Simulation summary

## Rb2CaSn2Se4 [C2/m], (010) surface, 8.3 Å film
SevenNet-0 (machine-learned potential) results
specific surface energy: 0.20 J m⁻²

## hcp Ru [P63/mmc]
GGA-PBEsol results
N(E) within ~0.4 eV of EF: 0.768 states/eV per atom

## Ti5Ir6Zn [Immm], (001) surface, 12.3 Å thick layer
HSE12s results
remark: doubtful: it includes the strain energy of another functional's geometry
specific surface energy: 2.80 J m⁻²

## HfIrCoIn [F-43m], Fe substituting for Co, 1 in 8
r²SCAN results
substitutional energy: 0.83 eV

## La6CuSe5 [C2/m]
HSEsol results
N(E) within ~0.4 eV of EF: 0.478 states/eV per atom

## HfTi2Ge2 [P4/mbm]
optPBE-vdW results
N(E) within ~0.2 eV of EF: 0.804 states/eV per atom

## Si3Ge [Fmm2]
PET-MAD-S 1.6 (machine-learned potential) results
highest phonon frequency at q = 0 for the cell used in the calculation: 505.3 cm⁻¹
mixing energy relative to Si and Ge in the I4/mmm structure: 3.137 meV/atom

## Y2Pt2Bi [P4/mbm], La substituting for Y, 1 in 12
r²SCAN results
N(E) within ~0.4 eV of EF: 0.407 states/eV per atom

## D022 vanadium trialuminide [I4/mmm], Ge substituting for vanadium, 1 in every 9 substituted
rev-vdW-DF2 results
N(E) within ~0.4 eV of EF: 0.462 states/eV per atom

## PdSnSe4 [P2/m], nanosheet, N = 2 layers
r2SCAN+D3(BJ) results
cleaving energy: 0.42 J m⁻²

## B20 PdAl, Zr substituting for Pd, 1 in every 16 substituted
r²SCAN results
cell parameter a: 4.911 Å
average distance from the impurity site to the 13 nearest atoms: 2.884 Å
ΔV_atom/V_atom: 2.843 %

## Zr3IrGa5 [P-62m]
PET-OMat-S (machine-learned potential) results
mean atomic volume: 17.7 A^3/atom

## Ge13C [I-4m2], neutral vacancy on the Ge sublattice (site 2 of 7), 28-atom supercell
rev-vdW-DF2 results
N(E) within ~0.4 eV of EF: 0.186 states/eV per atom

## Sr2Sb2Te [I4/mmm], (100) surface, 8.6 Å thick layer
GGA-PBEsol results
CBM depth below vacuum: 4.10 eV

## MgCdZn2O4 [P2/m], In substituting for Cd, 1 in every 4 substituted
MS1 results
calculated widest gap in the density of states around EF: 0.777 eV
calculated electronic gap between occupied and empty levels: 0.000 eV

## La5FeAg2 [Pbam], (010) surface, 18.3 Å thick layer
PBEsol+DMFT results
maximum dynamically screened moment of a d shell in the paramagnetic state: 0.187 μ_B
largest unscreened (instantaneous) d-shell local moment: 1.742 μ_B
quasiparticle mass enhancement: 1.034